According to r2SCAN+rVV10, pseudomorphic Ir on V(100) (1 monolayer) (remark: the slab's magnetism may be an artefact) has a Φ of 4.63 eV, a minimum first-layer–substrate V distance of 2.48 angstrom, a Bader atomic charge averaged over the first layer of -0.95 e, a magnitude of the Hirshfeld spin population N↑ − N↓ per atom in the top layer of 0.00 μB and an Ed − EF of the surface layer of -2.30 eV. At the ωB97M-V/SMD//B3LYP-D4 with no outer waters level, Ru(NH2OH)2(OH)(H2O)3²⁺ (aq) (octahedral, doublet, ligand bound by 2 amine N, protonated at O on N ×2; ligand, in any protonation state: hydroxylamine) shows a highest occupied molecular orbital (HOMO) energy of -9.705 eV, an E_LUMO (possibly a diffuse state) of -0.935 eV, a Gibbs energy of solvation in a continuum solvent of -929.3 kJ/mol and a dipole moment (origin at the center of mass) of 10.10 D. According to PBE0-D3(BJ), the gas-phase reaction Co(Me-amd)2 → Co(CH3NC(CH3)N)(Me-amd) + CH3 (Me-amd: N,N'-dimethylacetamidinate) (remark: not checked against measurements; a ground state's spin is unsure) has a molar reaction enthalpy at 298 K of 317.2 kJ/mol and a ΔrS(298 K, 1 bar) of 145 J/(mol K). According to scalar-relativistic r2SCAN, an isolated pair of neutral Al and Se atoms (lowest electronic state found, relative to the separate atoms) (remark: not checked against measurements) has a V(r = 0.5 Å) of 900.2 eV, a V(r = 0.7 Å) of 300.0 eV, a V(r = 0.8 Å) of 180.2 eV, a V(r = 0.9 Å) of 113.8 eV, a V(r = 1 Å) of 74.65 eV and a V(r = 1.1 Å) of 49.88 eV. At the HSE06 hybrid DFT level, a lithium atom occupying a zinc lattice site in ZnGaInO4 [P2/m, #10] (Ga and Zn ordered in rows, charge +1, spin 1, about C1 symmetry, nucleus: Zn with 4 O at 1.94 to 1.98 Å, 2.54 Å from the atom with the most spin) (remark: the isotropic part lacks core polarization) shows an isotropic hyperfine coupling constant of ⁶⁷Zn of -8.93 MHz and a Zn-67 anisotropic HFCC A_dip (A∥ = A_iso + 2A_dip) of 0.94 MHz. According to harmonic transition-state theory on optB88-vdW//rev-vdW-DF2, the decomposition of adsorbed MoO(OH)Cl2 to adsorbed MoOCl2 and OH over the Mo/N-terminated (001) surface of β-Mo2N (remark: the same calculation in rev-vdW-DF2 missed its lab check on barriers) has a lg(k_fwd/s⁻¹) at 200 °C of 1.6, a lg(k_fwd/s⁻¹) at 300 °C of 3.7, a lg(k_fwd/s⁻¹) at 400 °C of 5.2 and a log10 kb (s⁻¹ per site, unit coverages) at 300 °C of 10.1. At the DFT-LDA level, wz-AlN with a cation-site Gd concentration of 16.7% ((0001) film, +3% biaxial strain, one Al40Gd8N48 SQS) (remark: not checked against measurements) shows a longitudinal wave velocity along the c axis at constant electric displacement of 8.03 km s⁻¹. At the CCSD(T)//ωB97X-D3(BJ) level, dissociative ionization of gas-phase ZrF2Cl2 by electron impact to give ZrF2Cl⁺ + Cl + 2e⁻ (remark: not checked against measurements) shows a thermodynamic energy threshold E_thr at 0 K of 12.95 eV.